| formula | space group | case | functional | remark | result |
|---|---|---|---|---|---|
| a-InGaZnO4 | - | Ga atom (bonded to 4 O; 3.99 Å from the defect) (the higher in coupling of 2 such) at an O vacancy (charge 0; the missing O was bonded to 1 In, 1 Ga and 2 Zn; nearest metals Ga at 1.8 Å, In at 2.3 Å, Zn at 2.5 Å, Zn at 2.5 Å and Zn at 3.2 Å) | HSE06 on r²SCAN geometries | such values missed their lab check; a learned potential made the glass | quadrupole coupling C_Q of ⁷¹Ga 19.2 MHz |
| isolated Ru adatom on a pseudomorphic W monolayer on Mo(110) | - | - | r²SCAN+rVV10 | the added element's arrangement is assumed | distance to the nearest W atom (at the easiest hop's saddle) 2.34 Å; height above the clean surface's outermost atom (at the easiest hop's saddle) 1.84 Å; Bader charge (at the easiest hop's saddle) -0.54 e; magnitude of its Hirshfeld spin moment (at the easiest hop's saddle) 0.00 μB |
| wurtzite AlN | P63mc, #186 | missing N atom adjacent to a substitutional Li impurity at the Al site, lowest-energy configuration for each charge state | HSE | not checked against measurements | lowest principal value of the elastic dipole (positive if it expands the crystal) (charge -1, Fermi level at the valence band top) -6.6 eV; middle principal value of the elastic dipole (positive if it expands the crystal) (charge -1, Fermi level at the valence band top) 4.0 eV; highest principal value of the elastic dipole (positive if it expands the crystal) (charge -1, Fermi level at the valence band top) 6.6 eV |
| substitutional P at a top-layer Si site of the Si-terminated C54-TiSi2(111) surface | - | a < b < c setting | rev-vdW-DF2 | this method missed its lab check on pure metals; the clean surface is partly reconstructed | substitution energy (P taken from gaseous PH3 minus 3/2 H2, Si returned to solid Si) -0.91 eV; segregation energy (from the like site 4.4 Å deep, negative if this site is favored) -0.25 eV |
| Si(OEt)4 adsorbed on bare Ru(0001) | - | adsorbed as the whole molecule, 0.99 per square nanometre | r²SCAN+rVV10 | this method missed its lab check | adsorption energy (negative if bound) -2.06 eV |
| gaseous WHF | - | name: fluorohydridotungsten | binary-encounter-Bethe (BEB) theory on Hartree-Fock orbitals with an ωB97M-V threshold | not checked against measurements; Hartree-Fock's electronic state may differ from DFT's | electron-impact ionization rate coefficient (Maxwellian electrons, kT = 2 eV) 3.1e-16 m³/s; electron-impact ionization rate coefficient (Maxwellian electrons, kT = 3 eV) 2.1e-15 m³/s; electron-impact ionization rate coefficient (Maxwellian electrons, kT = 5 eV) 1.2e-14 m³/s; electron-impact ionization rate coefficient (Maxwellian electrons, kT = 10 eV) 5.2e-14 m³/s |
| two-atom system of uncharged O and Os in free space | - | positive sign corresponds to δ+ on Os, lowest electronic state obtained | scalar-relativistic r²SCAN | - | dipole moment (1.1 Å apart) -2.13 D; dipole moment (1.2 Å apart) -1.19 D; dipole moment (1.3 Å apart) -0.36 D; dipole moment (1.4 Å apart) 0.39 D; dipole moment (1.5 Å apart) 1.08 D |
| gas-phase dissociative electron attachment e⁻ + ZrCl4(OMe2) → ZrCl3(OMe2) + Cl⁻ | - | - | B2GP-PLYP-D3(BJ)//ωB97X-D3(BJ) | not checked against measurements | thermochemical threshold energy at 0 K 1.27 eV |
| CH3CH2CH* ⟶ CH3CH2C* + H* at the Si-terminated (011) facet of PtSi (lattice constants b < a < c) | - | - | RPBE//rev-vdW-DF2 | not checked against measurements; the surface itself rearranges | reaction energy (each species adsorbed separately) 0.35 eV |
| fluorine-terminated m-ZrO2(-111) with a F surface density of 18.0 nm⁻² | - | ligand transfer F* + Hhfac → hfac* + HF, which hands hfac to a top Zr atom (originally bonded to 5 F and 3 O), A = 1.33 nm² per surface cell | r²SCAN+rVV10 | the starting site has a lower form; the surface is metastable, as it has a lower form | length of the new O-Zr bond in the product 2.08 Å |
| polar orthorhombic HfO2 (space group Pca2_1) with 3.12% of the cations replaced by Sc and 1.56% of the anions replaced by H | - | zero stress, single Hf31ScO63H SQS, single domain, axis 1 ∥ long axis, axis 3 ∥ P (fluorite reference) | LDA | not checked against measurements | elastic constant C11 426 GPa; elastic constant C22 412 GPa; elastic constant C33 401 GPa; elastic constant C23 139 GPa; elastic constant C13 134 GPa; elastic constant C12 170 GPa |
| dissociation step *CH3N(CH3)CHC(CH3)(O)O → *CH3N(CH)CH3 + *CH3C(O)O on the (111) facet of Cu | - | - | RPBE//rev-vdW-DF2 | - | activation barrier from the adsorbed reactant 0.41 eV |
| o-Hf0.5Zr0.5O2 (Pca2₁, polar) | - | biaxially strained (+2%) (001) film, single Hf16Zr16O64 SQS, coherent polarization reversal through the tetragonal structure | r²SCAN+rVV10 | the tetragonal structure is no minimum here, so the path may pass by others | volume per cation site (at the transition state) 34.55 Å³; calculated band gap (at the transition state) 4.8 eV |
| gaseous formic acid (HCOOH) | - | C atom (bonded to H and 2 O), molecule in isolation | r²SCAN ΔSCF on r²SCAN+rVV10 geometries | - | core-level C 1s binding energy (from the vacuum level, calibrated to one measured line) 295.73 eV; core-level C 1s binding-energy shift (relative to C bonded to 4 H in gaseous CH4) 4.89 eV; initial-state part of the C 1s shift (relative to C bonded to 4 H in gaseous CH4) 4.52 eV; final-state (screening) part of the C 1s shift (relative to C bonded to 4 H in gaseous CH4) 0.37 eV |
| gaseous RuBr2(CO)⁺ | - | quartet, cation of: dibromo(carbonyl)ruthenium | ωB97X-D3(BJ) | a ground state's spin is unsure | Ru-Br distance (center to ligand) 2.297 Å; Ru-C distance 1.919 Å; Br-Ru-Br angle 171 degrees; Br-Ru-C angle 94 degrees |
| amorphous In-Ga-Zn oxide (In:Ga:Zn = 3:1:2) | - | O atom (bonded to 4 In at 2.09 to 2.54 Å), defect-free, quenched sample 7 | r²SCAN with semicore states | such values missed their lab check; a learned potential made the glass; the sign means little, as η is near 1 | quadrupole coupling C_Q of ¹⁷O -2.85 MHz |
| silanol-terminated SiO2(101) in the α-cristobalite structure, αOH = 4.9 OH/nm² (single silanols only) | - | reaction O-Co(C5H5)* + H2O + H2O → O-Co(OH)* + CpH + H2O (co-reactant's ligand exchange; following O-H* + CoCp2 → O-Co(C5H5)* + CpH; the grafted Co is bonded to one O and one OH of the surface), lateral cell area of 1.63 nm² | RPBE//r²SCAN+rVV10 | r2SCAN+rVV10 missed its lab check on barriers; a spin crossing wasn't calculated; the reference surface isn't in its lowest form; the reference surface relaxed to a lower form | activation barrier (from the adsorbed state) 1.20 eV; transition-state energy (relative to the separated reactants) 0.40 eV; reverse barrier (from the adsorbed products) 0.75 eV; overall barrier (largest rise from any state to a later one, desorption included) 1.20 eV |
| a shorted capacitor of polar (Pca21) HfO2 (001) between W(110) electrodes | - | 8 cation planes thick, bcc W strained to fit the film, abrupt single-domain model, polarization counted from cubic fluorite | TASK on r²SCAN+rVV10 geometries | the same calculation in r2SCAN+rVV10 missed its lab check; includes any change in the interface's bonding | change in the electron barrier on polarization switching (pointing away from the electrode minus toward it) -0.32 eV |
| decomposition of surface-bound CH3C(O)NCH2 to surface-bound CH3C(O)NCH and hydrogen adatom on Ni(111) | - | - | harmonic transition-state theory on r²SCAN+rVV10//rev-vdW-DF2 | the same calculation in rev-vdW-DF2 missed its lab check on barriers | log10 of the forward rate constant in s⁻¹ (200 °C) 7.1; log10 of the forward rate constant in s⁻¹ (300 °C) 8.2; log10 of the forward rate constant in s⁻¹ (400 °C) 8.9; log10 of the backward rate constant in s⁻¹ (300 °C, per site at unit coverages) 7.9; log10 of the reaction probability per collision from the gas (300 °C) 0.0 |
| an O vacancy near the interface of HfO2 on GaN(0001) | - | 2.5 Å into the amorphous HfO2 from interface 1, the Ga face, (0001), of GaN against HfO2, at a site bonded to 3 Hf, Fermi level at the VBM of GaN, against O2 molecules | r²SCAN | one site in one model; the defect moves or rebonds away from this site; not checked against measurements | formation energy (charge 0) 4.83 eV |
| orthorhombic YSi | Cmcm, #63 | missing Si atom | PBEsol + transition-state theory with r²SCAN vibrations | the same calculation in r2SCAN missed its lab check on diffusion in compounds; a lower path may exist | log10 of the defect's own diffusion coefficient in cm²/s at 300 °C (along a) -37.1 |
| V_O near the interfaces of a HfO2/SiO2 bilayer on Si(001) | - | 0.8 Å into the amorphous SiO2 from interface 3, the second interface of SiO2 with HfO2, total charge +1, reaction: H in the O vacancy → the vacancy + H on a nearby anion | r²SCAN + transition-state theory with a kT/h prefactor | one path at one site in one model; not checked against measurements | log10 of the zero-point-corrected forward rate per second (at 125 °C) -10.9; log10 of the zero-point-corrected forward rate per second (at 400 °C) -0.9 |
| clean W(110) surface | - | reaction C4H9* + NH3 → C4H10 + NH2* at a full inhibitor layer of butanethiol (bound by BuSH → C4H9* + S* + ½ H2; 2.7 per nm²), 1.48 nm² supercell, gas pressure 10 Pa | transition-state theory on rev-vdW-DF2//r²SCAN+rVV10 | r2SCAN+rVV10 missed its lab check on layers' densities and losses; includes a rearrangement of the surface | Arrhenius activation energy of the reaction from the adsorbed state (250 °C) 0.81 eV; log10 of the rate constant of the reaction from the adsorbed state in s⁻¹ (250 °C) 6.0 |
| pristine NiAl(110) | - | C atom (bonded to 2 H and 2 C; one of 2 alike) of intact adsorbed BuSH, adsorbed at an areal density of 1.08/nm² | r²SCAN ΔSCF on r²SCAN+rVV10 geometries | not checked against measurements; the hole is probably overscreened in this small cell | core-level C 1s binding-energy shift (relative to C bonded to 2 H and 2 C in gaseous BuSH, 1.52 and 1.53 Å from its heavy neighbours, after adding the adsorbate-free surface's work function) -0.74 eV; final-state (screening) part of the C 1s shift (relative to C bonded to 2 H and 2 C in gaseous BuSH, 1.52 and 1.53 Å from its heavy neighbours, after adding the adsorbate-free surface's work function) -1.57 eV |
| wurtzite GaN with Zn on 16.7% of the cation sites and Hf on 16.7% of the cation sites | - | (0001) film at +2% biaxial strain, one quasi-random Ga32Zn8Hf8N48 cell | r²SCAN | the same calculation in r2SCAN+rVV10 missed its lab check | optical permittivity perpendicular to c 5.99; optical permittivity along c 6.12 |
| gas-phase ion-pair formation e⁻ + YMe2(OH) → YMe(OH)⁺ + CH3⁻ + e⁻ | - | - | ωB97M-V//ωB97X-D3(BJ) | not checked against measurements | thermochemical threshold energy at 0 K 8.43 eV |
| B20 CoSi | P213 | vacancy of Co | GGA-PBEsol | not checked against measurements | change in formation energy at a hydrostatic volume change of -1.5% -67 meV; change in formation energy at a hydrostatic volume change of +1.5% 59 meV; change in formation energy at -2% biaxial strain in the (001) plane -125 meV; change in formation energy at +2% biaxial strain in the (001) plane 83 meV; change in formation energy at -1% strain under uniaxial stress along [100] -20 meV; change in formation energy at +1% strain under uniaxial stress along [100] 17 meV |
| elementary step *IrF6 + *BH2 → *IrF5 + *BH2F on the Ir(111) surface | - | - | rev-vdW-DF2 | this method missed its lab check; a reactant or product has no intact minimum; further bonds break past the saddle | activation barrier from the separately adsorbed reactants 0.40 eV |
| HexSH adsorbed on bare TiN(100) | - | coverage 0.86 per nm², intact | r²SCAN+rVV10 | - | net Bader charge on the adsorbate -0.06 e; work function change on adsorption -0.54 eV |
| homogeneous gas-phase protolytic reaction between SiBr4 and HCOOH producing SiBr3OCHO and HBr | - | - | ωB97M-V//ωB97X-D3(BJ) | - | reaction enthalpy at 298 K -3.6 kJ/mol; Gibbs energy of reaction at 100 °C and 1 bar -1.7 kJ/mol; Gibbs energy of reaction at 200 °C and 1 bar -1.1 kJ/mol; Gibbs energy of reaction at 300 °C and 1 bar -0.7 kJ/mol; Gibbs energy of reaction at 400 °C and 1 bar -0.4 kJ/mol |
| the reaction RhI2* → RhI* + I* on Rh(111) | - | - | rev-vdW-DF2 | this method puts whole depositions too far uphill | reaction energy (each species adsorbed separately) 0.26 eV |
| two-atom system of uncharged F and Cs in free space | - | energies in the center-of-mass system, collision at zero impact parameter, lowest state found | scalar-relativistic MP2 | not checked against measurements | distance of closest approach (at 1 eV) 1.588 Å; distance of closest approach (at 3 eV) 1.523 Å; distance of closest approach (at 10 eV) 1.375 Å; distance of closest approach (at 30 eV) 1.181 Å; distance of closest approach (at 100 eV) 0.951 Å; distance of closest approach (at 300 eV) 0.728 Å |